DFT results

Crystal & Symmetry & Case & Functional & Remark & Result \\
\hline
aqueous oxidation of the Si-C bond of Si(OH)3-CH3 (a cluster model of a low-k organosilicate) by H2O2 with F⁻ & - & 3 additional explicit water molecules, 1 M preassociated etchant, stepwise oxidation & ωB97M-V/C-PCM//B3LYP-D4 & this method missed its lab check; probably too high, as this functional overestimates saddles with a long O-O bond & free energy of activation ΔG_act (25 °C, max. rise from reactants or any prior minimum) 156.3 kJ mol⁻¹; log10 of the pseudo-first-order Eyring rate constant per bond in s⁻¹ at 25 °C and 1 mol/L preassociated etchant -14.6 \\
interfacial Th at coincident Ir(111)/TiN(001) & - & one solute per 1.02 nm² of interface, lattice-matched at 16:11 surface cells with a 4.3° twist, mismatch strain of 3.6% and 0.3% taken up by TiN & r²SCAN & not checked against measurements; an idealized interface, with no sites tried inside the TiN & E_seg^FS, solute from a bulk substitutional site in Ir to the TiN fracture surface (negative = binding) 1.28 eV \\
a 4-layer stack of WS2 in AbA BaB AbA BaB stacking & - & sites lettered from the bottom, anions in capitals & LDA & not checked against measurements & theoretical E_gap 0.99 eV \\
one adsorbed Pt atom on an Ru(0001) substrate & - & - & transition-state theory on RPBE with r2SCAN+rVV10's prefactor & the same calculation in r2SCAN+rVV10 missed its lab check on barriers & adatom hop rate per path along the easy diffusion direction at 25 °C 2e+08 s⁻¹; adatom hop rate per path along the easy diffusion direction at 100 °C 1.3e+09 s⁻¹; adatom hop rate per path along the easy diffusion direction at 250 °C 1e+10 s⁻¹; adatom hop rate per path along the easy diffusion direction at 400 °C 3.3e+10 s⁻¹ \\
zirconium orthosilicate (ZrSiO4) & I4_1/amd & gallium-for-zirconium substitution & r2SCAN with HSE06 band edges & a charge may not be stable; an unsure finite-size correction; the carriers may be the host's own; the host's gap may be too narrow; this method missed its lab check & (2-/3-) CTL above the VBM 6.16 eV; (2-/3-) CTL below the CBM 0.28 eV \\
silicon nitride (Si3N4) & - & PKA on the N sublattice, β-Si3N4 structure, PKA off the threefold axes with 3 Si neighbors, 182-atom supercell, 0 K, recoil direction [0.21 -0.78 0.57 1], 27° from the direction to a bonded neighbor, impact parameter 0.8 Å with the Si atom 1.5 Å ahead, single trajectory, PKA energy 24.8 eV & r2SCAN molecular dynamics & - & potential energy relative to the perfect crystal at 25.95 fs 14.26 eV; potential energy relative to the perfect crystal at 39.89 fs 16.72 eV; potential energy relative to the perfect crystal at 60.31 fs 18.28 eV; potential energy relative to the perfect crystal at 87.08 fs 16.49 eV; potential energy relative to the perfect crystal at 130.41 fs 15.77 eV; potential energy relative to the perfect crystal at 194.42 fs 15.24 eV \\
N on O's site in amorphous In-Ga-Zn oxide (In:Ga:Zn = 10:1:1) & - & at an O site originally bonded to Zn at 1.97 Å, In at 2.13 Å, Ga at 2.15 Å, In at 2.21 Å & HISS & a learned potential made the glass; not checked against measurements, and a related check on crystals missed; a single hole may be bound too weakly; one site in one model & (+/0) CTL below the CBM 1.04 eV; (0/-) CTL below the CBM 0.34 eV; (+/0) CTL above the VBM 1.96 eV; (0/-) CTL above the VBM 2.66 eV \\
*CH2C(C)C(CH2)CH2 → *CH2CCH2 + *CH2CC on the Al-terminated (100) facet of RuAl & - & - & r2SCAN+rVV10//rev-vdW-DF2 & not checked against measurements & surface reaction energy ΔE, each adsorbate in its own cell 0.76 eV \\
amorphous HfO2 with 6.7 OH per 100 Å² of surface & - & reaction C3H7Cl2Si* + H* → C3H8 + Cl2Si* at a full inhibitor layer of trichloro(propyl)silane (bound by Si(nPr)Cl3 + H* → SiC3H7Cl2* + HCl; 2.5 per nm²), simulation cell cross-section 1.19 nm² & transition-state theory on r2SCAN+rVV10 & this method missed its lab check on layers' densities and losses; a lower path may exist; one patch of a glass that a learned potential made; with estimated vibrations & log10 of the forward pre-exponential factor (in s⁻¹) at 250 °C 12.6; log10 k_fwd (k_fwd in s⁻¹) at 250 °C -10.0 \\
gas-phase reaction AlMe2Et → AlMeEt + Me & - & - & PBE0-D3(BJ) & - & Al-C bond distance to the departing ligand in the reactant complex 1.958 angstrom; overall Wiberg-Mayer bond order between the leaving ligand and the rest of the complex 0.83; relaxed bond stiffness (inverse compliance) of the bond being cleaved 225 N/m; QTAIM charge of the leaving ligand in the reactant -0.77 e; electronic bond dissociation energy without fragment relaxation 385 kJ mol⁻¹ \\
low quartz (silicon dioxide) & - & magnesium-for-silicon substitution paired with an oxygen vacancy, charge 0, atom: O with 1 Si at 1.55 Å and 1 Mg at 1.82 Å, 1.8 Å from the defect & HSE06 ΔSCF on r2SCAN geometries & such values missed their lab check; an unsure alignment & O 1s XPS chemical shift relative to the defect-free host -2.59 eV \\
gaseous Mo(N2) & - & name: (dinitrogen)molybdenum & binary-encounter-Bethe (BEB) theory on Hartree-Fock orbitals with an ωB97M-V threshold & not checked against measurements; Hartree-Fock's electronic state may differ from DFT's & total electron-impact ionization cross section at 50 eV 8.72 Å²; total electron-impact ionization cross section at 70 eV 8.95 Å²; total electron-impact ionization cross section at 100 eV 8.61 Å²; total electron-impact ionization cross section at 200 eV 6.84 Å²; total electron-impact ionization cross section at 500 eV 4.06 Å²; total electron-impact ionization cross section at 1000 eV 2.48 Å² \\
amorphous In-Ga-Zn-O (In:Ga:Zn = 2:1:1) & - & O atom (bonded to 2 In and 2 Zn; 3.39 Å from the defect) at an O vacancy holding one H (charge -1; as H on metal; the missing O was bonded to 1 Ga and 2 Zn; nearest metals Zn at 1.6 Å, Ga at 1.6 Å, Zn at 2.2 Å, Zn at 2.6 Å and In at 3.3 Å) & HSE06 on r2SCAN geometries & such values missed their lab check; a learned potential made the glass; the structure isn't a minimum in HSE06; it may ionize in a larger cell; metals trap two of the electrons, and in HSE06 such forms are almost never as stable as charge +1 & ¹⁷O quadrupole coupling C_Q (eQV_zz/h) 2.05 MHz \\
amorphous InGaZnO4 & - & O atom (bonded to 2 In and 2 Zn; 3.43 Å from the defect) at interstitial H (charge -1; as H on metal; nearest metals Ga at 1.6 Å, Zn at 1.8 Å, Ga at 2.9 Å, In at 3.0 Å and Ga at 3.2 Å) & LAK on r2SCAN geometries & such values missed their lab check; a learned potential made the glass; usually not the lowest form at this charge & ¹⁷O quadrupole coupling C_Q (eQV_zz/h) -3.24 MHz \\
the gas-phase dissociative ionization e⁻ + RuH(CO)4 → RuH(CO)3 + CO⁺ + 2 e⁻ & - & - & ωB97M-V//ωB97X-D3(BJ) & not checked against measurements & 0 K thermochemical limit for the reaction 15.47 eV \\
the aqueous cleavage of the Hf-O bond of Hf(OH)3-OHf(OH)3 (a cluster model of HfO2) by acid hydrolysis with H3O⁺ & - & no further explicit waters, etchant at 1 mol/L, hydrolysis & LC-ωPBE-D3(BJ)/SMD//B3LYP-D4 & this method missed its lab check; includes the metal's uptake of water; the metal may hold too few waters; with so few waters the separated reactants lie too high, so the etchant seems too reactive; forms with a further bridge, which can be much lower, were left out & Gibbs free energy of association of the separated reactants into the reactant complex at 25 °C -94.0 kJ mol⁻¹; Gibbs energy of activation Δ‡G from separated reactants (hafnium–oxygen bond cleavage, T = 25 °C) -30.8 kJ mol⁻¹; ΔGPC relative to isolated reactants (T = 25 °C) -34.6 kJ mol⁻¹ \\